Within rMS-RPBEl, ZrTiAs in I4/mmm (at 15 GPa) is found to have a volume of 16.2 Å³ per atom.
CaPdLiZn in R3m was studied in SOGGA, where its formation energy equals -0.35 eV per atom.
Within DFT-r2SCAN, antiperovskite La3InO in Pm-3m (+1.5% uniaxial strain along [110]) is found to have a lowest optical phonon at the zone centre (negative if imaginary) of 80.84 cm⁻¹.
Within DFT (LDA), Mg4RhCu in I422 is found to have a density of states within about 0.2 eV of the Fermi level of 0.240 states/eV per atom.
α-AgGaO2 in R-3m (+2% uniaxial strain along [11-20], other dimensions held) was studied in PET-OMAD-S (machine-learned potential), where its lowest optical phonon at the zone centre (negative if imaginary) equals 81.19 cm⁻¹.
AlSc₂K₃Sb₃H₃ in R3 was studied in PET-MAD-S 1.6+D3(BJ) (machine-learned potential), where its lowest optical phonon at the zone centre (negative if imaginary) equals 48.65 cm⁻¹.
Within r2SCAN+D4, Cs₃TeO₃F₃ in R3 is found to have a theoretical band gap of 3.69 eV.
Within DFT-PBEsol, NiPtLa₂N in P4/mmm is found to have a lowest optical phonon at the zone centre (negative if imaginary) of 24.72 cm⁻¹.
Within DFT-PBEsol, Ti2AlN in P63/mmc (+2.25% shear strain between [0001] and [11-20]) is found to have an electron-phonon coupling constant λ of 0.270 and an electrons' mean free path at 300 K of 8.496 nm.
ordered Cd₀.₃₇₅Zn₀.₆₂₅S₀.₆₂₅Se₀.₃₇₅ in P3m1 was studied in GAM, where its hole mass (harmonic mean over directions) equals 0.435 m_e.
When Cu2ZnSiS4 (wurtz-stannite, Pmn21) at ambient pressure is measured, the smallest direct gap is 3.39 eV (single crystal, E perpendicular to c, extrapolated to 0 K, piezoreflectance). Cu2ZnSiS4 in Pmn21 (at 5 GPa) was studied in LDA+U, where its theoretical smallest direct gap equals 1.892 eV.
ordered In₀.₅Al₀.₅P₀.₅Sb₀.₅ in P222₁ was studied in DFT-r2SCAN, where its longitudinal speed of sound in a polycrystal equals 4.839 km/s, its transverse speed of sound in a polycrystal equals 2.701 km/s and its elastic Debye temperature equals 297.4 K.
HfPt2Au in I4/mmm (+1% biaxial strain in the (001) plane) was studied in HISS+SOC, where its volume equals 16.6 Å³ per atom.
TiMg₂GeO₆ in R3 was studied in AM05, where its mean electron effective mass equals 1.22 electron masses.
ordered In₀.₂Ga₀.₈Sb₀.₄P₀.₆ in Cm was studied in r2SCAN+D3(BJ)-ATM, where its volume equals 24.2 Å³ per atom.
ordered In₀.₂Al₀.₈As₀.₆P₀.₄ in Imm2 was studied in PET-OMAD-S (machine-learned potential) (remark: without LO-TO splitting), where its highest zone-center phonon frequency equals 428 cm⁻¹.